Calculations on a substrate-free Hf0.5Zr0.5O2 film with a thickness of 8 cation layers, cut parallel to the (101) plane of the polar Pca21 crystal (c as the polar axis, Hf layers alternating with Zr layers, 37 Å² surface cell with 3 H2O added to each side and 1 H⁺ removed from the positive side and placed on the negative side) with one-shot HSE06 on r²SCAN+rVV10 orbitals and geometries (remark: not checked against measurements; the bare film is only metastable) yield an E_ads(H2O) per cell vs. the bare slab (negative = favourable) of -8.415 eV. With one-shot HSE06 on r²SCAN+rVV10 orbitals and geometries, we obtain for a substrate-free HfO2 film with a thickness of 8 cation layers, cut parallel to the (011) plane of the polar Pca21 crystal (bulk polarization along c, 1×2 supercell, OH⁻ on the positive termination and H⁺ on the negative one, each at a coverage of 3 per 74 Å² cell) (remark: not checked against measurements; includes the effect of the field from its faces' net charge; the bare film is only metastable; it may have no barrier to the lower form; only metastable) a reaction energy ΔE per +/− charge pair deposited on the surfaces of the adsorbate-free slab, with H2O as reactant (negative if downhill) of -2.226 eV. With HSE06 on r²SCAN+rVV10 geometries, we obtain for a substrate-free ZrO2 film with a thickness of 8 cation layers, cut parallel to the (001) plane of the polar Pca21 crystal (polar direction c, 27 Å² surface cell with 1 H⁺ attached to the negative face and 1 OH⁻ to the positive face) (remark: not checked against measurements; rough, as the bare film leaves this phase) a reaction energy ΔE per +/− charge pair deposited on the surfaces of the adsorbate-free slab, with H2O as reactant (negative if downhill) of -0.115 eV. Calculations on a (0001) slab in vacuum with 6 cation layers cleaved from bulk wurtzite AlN (space group P6_3mc) (2×2 supercell, 3 Cl⁻ adsorbed on the positive surface and as many H⁺ on the negative surface per 33 Å² cell) with LDA on r²SCAN+rVV10 geometries (remark: not checked against measurements; the bare film is only metastable) yield a reaction energy ΔE per +/− charge pair deposited on the surfaces of the adsorbate-free slab, with HCl as reactant (negative if downhill) of -5.176 eV.